{"formula": "Co3 Mn2 Pt3", "sg": "P-4m2", "xc": "PBE", "electronic density of states near the Fermi level (within about 0.2 eV) [states/eV per atom]": 1.363, "spin polarization near the Fermi level [%]": -7.60, "maximum site-projected spin moment [μB]": 3.394}
{"formula": "Al1 C2 Ga1 W4", "sg": "P-6m2", "xc": "PBEsol", "electronic density of states near the Fermi level (within about 0.2 eV) [states/eV per atom]": 0.558}
{"formula": "O6 Pb1 Ru2 Sr1", "sg": "Imm2", "xc": "LDA", "electronic density of states near the Fermi level (within about 0.2 eV) [states/eV per atom]": 0.755, "spin polarization near the Fermi level [%]": -14.92, "maximum site-projected spin moment [μB]": 0.870}
{"formula": "Ba1 Cr2 O6 Sr1", "sg": "Fm-3m", "xc": "PBE", "electronic density of states near the Fermi level (within about 0.2 eV) [states/eV per atom]": 0.735, "maximum site-projected spin moment [μB]": 1.406}
{"formula": "C1 Pb1 Si1 Sn1", "sg": "Pmm2", "xc": "LDA", "electronic density of states near the Fermi level (within about 0.2 eV) [states/eV per atom]": 0.270, "mean magnitude of the group velocity on the Fermi surface [10⁵ m/s]": 8.802}
{"formula": "rocksalt YBi", "sg": "Fm-3m", "xc": "PW91", "electronic density of states near the Fermi level (within about 0.2 eV) [states/eV per atom]": 0.148, "Voigt–Reuss–Hill shear modulus [GPa]": 31.46, "Young's modulus (Voigt–Reuss–Hill average) [GPa]": 79.21, "elastic modulus C11 [GPa]": 130.4, "elastic modulus C12 [GPa]": 17.00, "elastic modulus C44 [GPa]": 20.74}
{"formula": "L12 LiAu3", "case": "keeping the NiAu3 lattice", "xc": "PBE", "remark": "doubtful", "electronic density of states near the Fermi level (within about 0.2 eV) [states/eV per atom]": 0.288, "mean magnitude of the group velocity on the Fermi surface [10⁵ m/s]": 7.377}
{"formula": "Ir1 Nb2 Ni1 Si2", "sg": "R-3m", "xc": "PBE", "electronic density of states near the Fermi level (within about 0.2 eV) [states/eV per atom]": 0.422}
{"formula": "Fe1 Ni1", "sg": "R-3m", "xc": "rVV10", "electronic density of states near the Fermi level (within about 0.2 eV) [states/eV per atom]": 0.943, "mean magnitude of the group velocity on the Fermi surface [10⁵ m/s]": 3.339, "spin polarization near the Fermi level [%]": -57.97, "maximum site-projected spin moment [μB]": 2.500, "observed": "Fe0.5Ni0.5 (alloy, Fm-3m): ordered moment 2.54 μB (single crystal, for Fe, 300 K, disordered, neutron scattering)"}
{"formula": "Ag1 In1", "sg": "Pm", "case": "+1.6% (001) biaxial strain, out-of-plane dimension fixed", "xc": "LDA", "electronic density of states near the Fermi level (within about 0.2 eV) [states/eV per atom]": 0.319}
{"formula": "Pb2ZrNbO6", "sg": "P4/mmm", "case": "at 8 GPa", "xc": "LDA", "electronic density of states near the Fermi level (within about 0.2 eV) [states/eV per atom]": 0.400}
{"formula": "Cu2 In1 Mn1", "sg": "Fm-3m", "xc": "PW91", "electronic density of states near the Fermi level (within about 0.2 eV) [states/eV per atom]": 0.356, "mean magnitude of the group velocity on the Fermi surface [10⁵ m/s]": 7.604, "spin polarization near the Fermi level [%]": -12.20, "maximum site-projected spin moment [μB]": 3.554}
{"formula": "Al1 Ga1 In2 Se6", "sg": "R3", "xc": "PBE", "remark": "doubtful", "electronic density of states near the Fermi level (within about 0.2 eV) [states/eV per atom]": 0.020}
{"formula": "NbSSe", "sg": "R3m", "xc": "r2SCAN", "electronic density of states near the Fermi level (within about 0.2 eV) [states/eV per atom]": 0.868, "mean magnitude of the group velocity on the Fermi surface [10⁵ m/s]": 2.337}
{"formula": "anti-NiAs-type NbN", "case": "pressure: 15 GPa", "xc": "r2SCAN", "electronic density of states near the Fermi level (within about 0.2 eV) [states/eV per atom]": 0.173, "mean magnitude of the group velocity on the Fermi surface [10⁵ m/s]": 4.693}
{"formula": "Pb1 S3 Ti1", "sg": "Pm-3m", "case": "pressure: 6 GPa", "xc": "r²SCAN+rVV10", "electronic density of states near the Fermi level (within about 0.2 eV) [states/eV per atom]": 0.227}
{"formula": "Ag1 As1 Cl4", "sg": "P-1", "case": "keeping the AgSbCl4 lattice", "xc": "PBE+D3(BJ)", "electronic density of states near the Fermi level (within about 0.2 eV) [states/eV per atom]": 0.739}
{"formula": "Ca1 Ga2", "sg": "Fd-3m", "xc": "SCAN", "electronic density of states near the Fermi level (within about 0.2 eV) [states/eV per atom]": 0.431}
{"formula": "BaNaP6", "sg": "Cm", "xc": "LDA", "electronic density of states near the Fermi level (within about 0.2 eV) [states/eV per atom]": 0.192}
{"formula": "ordered NiGe0.5Si0.5", "sg": "Pmc2_1", "case": "+1% (010) biaxial strain, out-of-plane dimension fixed", "xc": "PBE", "electronic density of states near the Fermi level (within about 0.2 eV) [states/eV per atom]": 0.278, "strain energy Es [meV per atom]": 2.758, "average in-plane stress (tensile positive) [GPa]": 3.428}
{"formula": "P1 S1 Te2 Y2", "sg": "P-3m1", "case": "pressure: 8 GPa", "xc": "r2SCAN", "electronic density of states near the Fermi level (within about 0.2 eV) [states/eV per atom]": 0.741}
{"formula": "Ag1 Co2 Ta1", "sg": "P4/mmm", "xc": "LDA (VWN)", "remark": "doubtful", "electronic density of states near the Fermi level (within about 0.2 eV) [states/eV per atom]": 0.163}
{"formula": "Re1 Se4 Ta1", "sg": "P-6m2", "case": "pressure: 1 GPa", "xc": "rSCAN", "electronic density of states near the Fermi level (within about 0.2 eV) [states/eV per atom]": 0.725}
{"formula": "ThCr2Si2-type BaRh2As2", "sg": "I4/mmm", "case": "+2% uniaxial strain along [100]", "xc": "PBEsol", "electronic density of states near the Fermi level (within about 0.2 eV) [states/eV per atom]": 0.697, "strain energy Es [meV per atom]": 2.949, "σ_uniaxial (tensile > 0) [GPa]": 2.226}